First-principles data

At the DD-PBE0 on HSE06 geometries level, C on O's site next to interstitial Cu in monoclinic HfO2 (P21/c) (charge 0, spin 1/2, on the O site with 4 Hf at a mean 2.20 Å, about C1 symmetry, nucleus: Hf with 6 O at 2.04 to 2.31 Å and 1 C at 2.21 Å, 2.21 Å from the atom with the most spin) (remark: hardly checked against measurements for such a metal; the isotropic part lacks core polarization) shows an isotropic hyperfine coupling constant of ¹⁷⁷Hf of -8.65 MHz and a ¹⁷⁷Hf anisotropic hyperfine parameter b (A∥ = a + 2b) of 1.36 MHz. According to r²SCAN+rVV10, the reaction O-Ni(C5H5)* + H2O + H2O → O-Ni(OH)* + CpH + H2O (co-reactant's ligand exchange; following O-H* + NiCp2 → O-Ni(C5H5)* + CpH; the grafted Ni is bonded to one O of the surface) on α-cristobalite SiO2(101) with single silanols (one OH per surface Si) at 4.9 per nm² (1.63 nm² surface cell) has a d(Ni-O) of the new bond, product of 1.81 Å.